{"formula": "wurtzite AlN", "case": "Pt replacing Al, charge -2, spin 1/2, about C1 symmetry, nucleus: Al with 4 N at 1.88 to 1.89 Å, 5.08 Å from the atom with the most spin", "xc": "DD-PBE0 on HSE06 geometries", "remark": "the isotropic part lacks core polarization", "a_iso(²⁷Al) [MHz]": 8.27, "b(²⁷Al) = (A∥ − A_iso)/2 [MHz]": 0.84}
{"formula": "Al(MeCp)Cl adsorbed on Al-terminated D023-ZrAl3(110)", "xc": "optB88-vdW//rev-vdW-DF2", "remark": "the same calculation in rev-vdW-DF2 missed its lab check", "ΔEf [Al(s), CH4(g), HCl(g), H2(g) reference] [eV]": 3.38}
{"formula": "W", "sg": "Im-3m, cubic", "case": "(1 0 0)-oriented surface, no reconstruction", "xc": "RPBE on rescaled PBEsol geometries", "remark": "not checked against measurements", "vacuum work function [eV]": 3.95, "experiment": "work function 4.7 eV ((100) face)"}
{"formula": "amorphous ternary oxide containing indium and gallium in a mole ratio of 1 to 2", "case": "Ga atom (bonded to 4 O; 3.72 Å from the defect) at interstitial H (charge +1; as a hydroxyl; nearest metals Ga at 2.5 Å, Ga at 2.7 Å, Ga at 2.7 Å, In at 2.7 Å and Ga at 3.3 Å)", "xc": "r2SCAN", "remark": "such values missed their lab check; a learned potential made the glass", "⁷¹Ga NMR quadrupolar coupling parameter C_Q [MHz]": -19.1, "electric field gradient asymmetry parameter": 0.60}
{"formula": "GaP", "sg": "F-43m", "case": "in shear on (111) along [11-2], other stresses relaxed", "xc": "HSE06 on r²SCAN geometries", "remark": "the same calculation in r2SCAN missed its lab check; another distortion may set in much earlier", "theoretical shear strength estimated at the r2SCAN peak-stress strain [GPa]": 9.18}
{"formula": "α-quartz SiO2", "sg": "P3_221, trigonal", "case": "Sn replacing Si paired with Sn replacing Si, charge -1, spin 1/2, about C1 symmetry, nucleus: Sn with 4 O at 1.93 to 1.97 Å, part of the defect, 1.97 Å from the atom with the most spin", "xc": "r²SCAN on HSE06 geometries", "remark": "a lower, rearranged state exists", "net unpaired spin inside the atomic Voronoi polyhedron [electrons]": 0.141}
{"formula": "CuBe", "sg": "Pm-3m, cubic", "xc": "r2SCAN", "QTAIM atomic charge of Cu at the site neighbouring 8 Be and 6 Cu [e]": -1.41, "QTAIM atomic charge of Be at the site neighbouring 8 Cu and 6 Be [e]": 1.41}
{"formula": "a shorted capacitor of tetragonal (P4mm) BaTiO3 (001) between Pt(001) electrodes", "case": "17 cation planes thick, ending in BaO, fcc Pt strained to fit the film, abrupt single-domain model, with Pb in place of all the outermost cations at its top interface, at the top electrode", "xc": "LDA on r²SCAN+rVV10 geometries", "remark": "the same calculation in r2SCAN+rVV10 missed its lab check; includes any change in the interface's bonding", "ΔφBn on switching P from pointing toward the electrode to pointing away from it [eV]": 0.27}
{"formula": "rutile TiO2", "sg": "P4_2/mnm, tetragonal", "case": "Mn replacing Ti, charge -1, spin 2, about D2h symmetry, nucleus: Mn with 6 O at 1.94 to 2.09 Å, part of the defect and with the most spin", "xc": "DD-PBE0 on HSE06 geometries", "remark": "not checked against measurements", "⁵⁵Mn quadrupole coupling constant CQ [MHz]": -47.7}
{"formula": "As-site Ga near the Al2O3/GaAs(001) interface with arsenic-terminated GaAs", "case": "1.5 Å into the GaAs from interface 2, the lower As-terminated (001) face of GaAs against Al2O3, at a site bonded to 1 Al + 1 As + 2 Ga", "xc": "r2SCAN", "remark": "one site in one model; includes a wider rearrangement of the stack; the same calculation in HSE06 missed its lab check", "E(0/-1) − EV, with EV of GaAs [eV]": 0.36}
{"formula": "hydrogen interstitial defect in a-In-Mg-O, In/Mg = 5/1", "case": "EF at the CBM, referenced to ½H2", "xc": "DD-PBE0", "remark": "a learned potential made the glass; not checked against measurements; some of its traps are shallow in r2SCAN, and may ionise in a larger cell", "root-mean-square deviation of the formation energy from its site average, charge -1 [eV]": 0.37}
{"formula": "pristine (-111) facet of monoclinic-phase ZrO2", "case": "ordered monolayer of the sulfonic acid C10H5F17O3S (R-SO3H → RSO3* + H*, R = 1H,1H,2H,2H-perfluorodecyl, H* on a surface anion), packing density 3.38 molecules/nm², 3 per supercell", "xc": "BEEF-vdW on rev-vdW-DF2 geometries", "remark": "not checked against measurements", "energy change per molecule on reaction of the gas with the uncoated surface (negative if energy is released) [eV]": -3.05}
{"formula": "zinc-blende GaAs", "sg": "F-43m, cubic", "case": "O replacing As paired with Te replacing As, charge +1, spin 1/2, about C1 symmetry, nucleus: Ga with 3 As at 2.46 Å, with the most spin", "xc": "r²SCAN on HSE06 geometries", "remark": "this charge is never the stable one; the isotropic part lacks core polarization; in a test radical the isotropic part was over 25% off the all-electron value", "isotropic hyperfine parameter a(⁶⁹Ga) [MHz]": 1601, "axial hyperfine coupling constant b of ⁶⁹Ga (with A∥ = a + 2b) [MHz]": 75.1}
{"formula": "corundum (Al2O3)", "case": "C replacing O paired with Y replacing Al, charge -1, spin 1/2, about C1 symmetry, nucleus: Al with 5 O at 1.88 to 2.09 Å and 1 C at 1.96 Å, 1.96 Å from the atom with the most spin", "xc": "PBEsol on HSE06 geometries", "²⁷Al nuclear quadrupole coupling constant (NQCC) [MHz]": -13.4, "net unpaired spin inside the atomic Voronoi polyhedron [electrons]": 0.007}
{"formula": "the gas-phase abstraction Sc(Me-amd)3 + OH → Sc(CH3NC(CH3)NCH2)(Me-amd)2 + H2O", "case": "Me-amd: N,N'-dimethylacetamidinate", "xc": "PBE0-D3(BJ)//ωB97X-D3(BJ)", "remark": "the same calculation in ωB97M-V missed its lab check on transition metals' reaction enthalpies", "ΔH of reaction at 298 K [kJ/mol]": -137.6}
{"formula": "CoF2 (110)", "case": "cell area 1.25 nm²", "xc": "r²SCAN+rVV10", "valence band edge of the slab, referenced to the vacuum level [eV]": -5.92, "conduction band minimum of the slab relative to vacuum [eV]": -4.93}
{"formula": "ZnF2(110) with a single extra ZnF2 formula unit", "case": "ligand transfer F* + SiCl2(CH3)2 → Cl* + SiFCl(CH3)2, which hands Cl to the added Zn atom (originally bonded to 5 F), cell area 1.65 nm²", "xc": "r²SCAN+rVV10", "zero-point correction to the activation barrier from the adsorbed state [eV]": 0.01, "ZPE(TS) − ZPE(separated reactants) [eV]": 0.03, "zero-point energy change upon adsorption prior to reaction [eV]": 0.02}
{"formula": "gaseous WCl5(py)⁻", "case": "triplet, anion of: pentachloro(pyridine)tungsten", "xc": "PBE0-D3(BJ)//ωB97X-D3(BJ)", "remark": "the singlet is spin-contaminated, so the true gap is probably about twice this", "singlet–triplet electronic energy gap (ES − ET) [eV]": 0.32}
{"formula": "Ge(111) bearing one H per top Ge atom, following adsorption of 1.6 HF per nm²", "case": "reaction HF(g) → HF(surface, split or whole), cell area 1.25 nm²", "xc": "r²SCAN+rVV10", "remark": "this method missed its lab check on metals; a rebuilt layer, which a real surface needn't reach", "ΔEr averaged over coverage from 0 to this value [eV]": -0.13, "mean reaction energy between 0.8 nm⁻² and this coverage [eV]": -0.51}
{"formula": "a-InGaZnO (In:Ga:Zn = 1:3:6)", "case": "O atom (bonded to 1 Ga and 2 Zn; 3.66 Å from the defect) at an O vacancy holding one H (charge -1; as H on metal; the missing O was bonded to 1 Ga and 3 Zn; nearest metals Zn at 1.5 Å, Ga at 1.7 Å, Zn at 2.0 Å, Zn at 2.3 Å and Ga at 3.4 Å)", "xc": "HSE06 on r²SCAN geometries", "remark": "such values missed their lab check; a learned potential made the glass; metals trap two of the electrons, and in HSE06 such forms are almost never as stable as charge +1", "¹⁷O QCC (C_Q) [MHz]": 4.53}
{"formula": "a-InGaZnO4 with 6.9 surface OH sites per nm²", "case": "band of the skeletal bend at SiH2 bonded to N and O (mixed with the skeletal bend at C bonded to three C and N; rock of CH3 bonded to C; one mode per cell) at the reacting site before the step O-SiH2(NHtBu)* + H2O → O-SiH2(OH)* + tBuNH2 (earlier: SiH2(NHtBu)2 binds at O-H and loses NHtBu as tBuNH2), simulation cell of 1.2 nm²", "xc": "rev-vdW-DF2", "remark": "not checked against measurements; one small patch, and a learned potential made the glass", "IR band intensity per simulation cell (electric field along the surface normal) [km/mol]": 1.5}
{"formula": "a-InGaZnO (In:Ga:Zn = 10:1:1)", "case": "In atom (with a share of the trapped electrons; neighbours O at 2.10, 2.20, 2.24 and 2.26 Å; nearest metal In at 2.75 Å; 2.78 Å from the defect) at an O vacancy holding one H (charge -1; as H on metal; the missing O was bonded to 4 In; nearest metals In at 2.0 Å, In at 2.4 Å, Zn at 2.6 Å, In at 2.8 Å and In at 2.8 Å)", "xc": "LAK ΔSCF on r²SCAN geometries", "remark": "not checked against measurements; a learned potential made the glass; it may ionize in a larger cell; metals trap two of the electrons, and in HSE06 such forms are almost never as stable as charge +1; includes a lasting rearrangement of the glass; without the cell's charged background, about 0.2 eV higher per unit of positive charge", "XPS chemical shift ΔEb of the In 3d level relative to its mean in the defect-free film [eV]": -0.21}
{"formula": "o-HfO2", "sg": "Pca2_1, orthorhombic", "case": "Al replacing Hf paired with Al replacing Hf, charge -1, spin 1/2, about C1 symmetry, nucleus: O with 1 Al at 1.87 Å and 2 Hf at 2.15 to 2.26 Å, 2.85 Å from the atom with the most spin", "xc": "HSE06", "remark": "this charge is never the stable one; the electron may be partly the host's own", "isotropic ¹⁷O hyperfine constant A_iso [MHz]": -6.20, "¹⁷O anisotropic hfi parameter (A∥ − a)/2 [MHz]": -5.47, "oxygen-17 quadrupole coupling constant (QCC) [MHz]": 2.74, "asymmetry parameter η": 0.83, "net unpaired spin inside the atomic Voronoi polyhedron [electrons]": 0.030, "s contribution to the site's PAW-sphere spin magnetisation [electrons]": 0.001}
{"formula": "amorphous Ga-Zn oxide (Ga:Zn = 1:5)", "case": "O atom (bonded to 1 Ga and 3 Zn at 1.88 to 2.12 Å), defect-free, quenched sample 3", "xc": "r2SCAN", "remark": "such values missed their lab check; a learned potential made the glass; the sign means little, as η is near 1", "¹⁷O QCC (C_Q) [MHz]": 2.53, "electric field gradient asymmetry parameter": 0.96}